Calculated properties

Task: estimate the DD-PBE0 on HSE06 geometries result for a pair made of a Si interstitial and Sb at a substitutional site in diamond cubic Si (charge 0, spin 1/2, about Cs symmetry, nucleus: Si with 3 Si at 2.30 to 2.34 Å and 1 Sb at 2.45 Å, part of the defect, 2.45 Å from the atom with the most spin).
Answer: N↑ − N↓ in the atom's Voronoi cell 0.009 electrons